Simulation summary

compound & symmetry & system & method & remark & result \\
\hline
SiC & P6$_{3}$mc & (1,2) stacking fault on (0001), 4H polytype, Zhdanov notation read towards the Si face & LDA on r2SCAN geometries & not checked against measurements & fault energy per unit area 15.3 mJ/m² \\
ZnS & F-43m & antiphase boundary on (110), after sliding sideways from the ideal structure, under 2% compressive biaxial strain in the plane & r2SCAN & not checked against measurements & fault energy per unit area 2667 mJ/m² \\
CdTe & F$\bar{4}$3m & (111) intrinsic stacking fault, stretched by 3% perpendicular to the plane, with the work term for that constant stress included & HSE06 on r2SCAN geometries & not checked against measurements & fault energy per unit area 6.8 mJ/m² \\
(111) intrinsic stacking fault in a random fcc Cu$_{0.917}$Al$_{0.083}$ alloy & - & unsegregated & RPBE on r2SCAN geometries & the same calculation in r2SCAN missed its lab check & fault energy 6.1 mJ/m² \\
AlAs & F$\bar{4}$3m & anti-phase boundary on the (110) plane, after in-plane rigid-body translation from the ideal structure, 3% tensile strain normal to the plane, including work against the constant stress & PBEsol on r2SCAN geometries & not checked against measurements & fault energy per unit area 810 mJ/m² \\
(111) ISF in zb-Ga$_{0.75}$Al$_{0.25}$P (random alloy) & - & unsegregated & PBEsol on r2SCAN geometries & the same calculation in r2SCAN missed its lab check & fault energy 30.9 mJ/m² \\
InN & P6$_{3}$mc & Holt-type inversion boundary lying in the (10$\bar{1}$0) plane, with an in-plane translation away from the ideal structure & PBEsol on r2SCAN geometries & not checked against measurements & fault energy per unit area 1952 mJ/m² \\
GaP & F-43m & antiphase boundary on (110), after sliding sideways from the ideal structure, with 10×10²⁰ free electrons per cm³ & LDA on r2SCAN geometries & not checked against measurements & fault energy per unit area 469 mJ/m² \\
ZnO & P6$_{3}$mc & inversion boundary (IDB* model) with (10$\bar{1}$0) boundary plane, at a hole carrier density n$_{h}$ of 10×10^20 cm^-3 & r2SCAN & not checked against measurements & fault energy per unit area 163 mJ/m² \\
GaAs & P6$_{3}$mc & inversion boundary (IDB* model) with (10$\bar{1}$0) boundary plane & HSE06 on r2SCAN geometries & not checked against measurements & fault energy per unit area 207 mJ/m² \\
ZnTe & F-43m & intrinsic stacking fault on (111), under 3% tensile strain along the plane's normal, counting the work against that constant stress & PBEsol on r2SCAN geometries & not checked against measurements & fault energy per unit area 15.6 mJ/m² \\
Nb & Im$\bar{3}$m & coherent twin boundary with (112) as the twin plane, after in-plane rigid-body translation from the ideal structure, 3% tensile strain normal to the plane, including work against the constant stress & r2SCAN & not checked against measurements & fault energy per unit area 226 mJ/m² \\
InP & F$\bar{4}$3m & (111) intrinsic stacking fault, at an electron carrier density n$_{e}$ of 2×10^20 cm^-3 & r2SCAN & not checked against measurements & fault energy per unit area 21.8 mJ/m² \\
Pd & Fm$\bar{3}$m & twin lamella with a thickness of 3d (d = interplanar spacing) on (111), for the pair of bounding faces & LDA on r2SCAN geometries & not checked against measurements & fault energy per unit area 174 mJ/m² \\
(111) intrinsic stacking fault in a random fcc Ag$_{0.833}$Al$_{0.167}$ alloy & - & unsegregated & RPBE on r2SCAN geometries & the same calculation in r2SCAN missed its lab check & fault energy 4.5 mJ/m² \\
Ti & P6$_{3}$/mmc & I$_{2}$ stacking fault on (0001), short supercell & r2SCAN & this method missed its lab check on alloys & fault energy per unit area 345 mJ/m² \\
Ir$_{3}$Ta & Pm$\bar{3}$m & anti-phase boundary on the (001) plane, fault vector 1/2[110] & PBEsol on r2SCAN geometries & the same calculation in r2SCAN missed its lab check & fault energy per unit area 649 mJ/m² \\
(111) ISF in zb-Ga$_{0.667}$In$_{0.333}$As (random alloy) & - & unsegregated & PBEsol on r2SCAN geometries & the same calculation in r2SCAN missed its lab check & fault energy 38.5 mJ/m² \\
AlN & P6$_{3}$mc & I$_{1}$ stacking fault on (0001), stretched by 3% perpendicular to the plane, with the work term for that constant stress included & LDA on r2SCAN geometries & not checked against measurements & fault energy per unit area 66.9 mJ/m² \\
Rh & Fm$\bar{3}$m & (111) ESF & PBEsol on r2SCAN geometries & not checked against measurements & fault energy per unit area 215 mJ/m² \\
GaN & P63mc & I1 stacking fault on (0001), under 3% compressive strain along the plane's normal, counting the work against that constant stress & LDA on r2SCAN geometries & not checked against measurements & fault energy per unit area 23.5 mJ/m² \\
BN & F-43m & antiphase boundary on (110), after sliding sideways from the ideal structure, with 10×10²⁰ free electrons per cm³ & PBEsol on r2SCAN geometries & not checked against measurements & fault energy per unit area 5811 mJ/m² \\
CdS & P63mc & I2 stacking fault on (0001), under 3% compressive strain along the plane's normal, counting the work against that constant stress & HSE06 on r2SCAN geometries & not checked against measurements & fault energy per unit area 15.8 mJ/m² \\
InAs & F$\bar{4}$3m & anti-phase boundary on the (112) plane, translation state displaced in-plane from the ideal structure, arithmetic mean of two crystallographically distinct boundaries & r2SCAN & not checked against measurements; the two boundaries charge each other, so it depends on their spacing & fault energy per unit area 611 mJ/m² \\
Re & P6$_{3}$/mmc & I$_{1}$ stacking fault on (0001), normal strain of −3% across the plane (negative = compressive), σ$_{⊥}$ held at the resulting value and its work included & r2SCAN & not checked against measurements & fault energy per unit area 45.1 mJ/m² \\
Al & Fm-3m & intrinsic stacking fault on (111), under 3% compressive strain along the plane's normal, counting the work against that constant stress & LDA on r2SCAN geometries & not checked against measurements & fault energy per unit area 163 mJ/m² \\
the intrinsic stacking fault on (111) in a random zinc-blende Ga0.25Al0.75P alloy & - & without segregation & PBEsol on r2SCAN geometries & the same calculation in r2SCAN missed its lab check & fault energy 17.1 mJ/m² \\
(111) intrinsic stacking fault in a random fcc Au$_{0.917}$In$_{0.083}$ alloy & - & unsegregated & r2SCAN & this method missed its lab check & fault energy -2.4 mJ/m² \\
Mg & P6$_{3}$/mmc & I$_{2}$ stacking fault on (0001) & r2SCAN & not checked against measurements & fault energy per unit area 50.8 mJ/m²; unrelaxed fault energy 51.6 mJ/m² \\
BAs & F$\bar{4}$3m & (111) intrinsic stacking fault & HSE06 on r2SCAN geometries & - & fault energy per unit area 54.0 mJ/m² \\
V & Im-3m & coherent twin boundary on (112), after sliding sideways from the ideal structure, under 3% compressive strain along the plane's normal, counting the work against that constant stress & LDA on r2SCAN geometries & not checked against measurements & fault energy per unit area 260 mJ/m² \\
Cu$_{3}$Pd & Pm$\bar{3}$m & anti-phase boundary on the (001) plane, fault vector 1/2[110] & RPBE on r2SCAN geometries & the same calculation in r2SCAN missed its lab check & fault energy per unit area -34.7 mJ/m² \\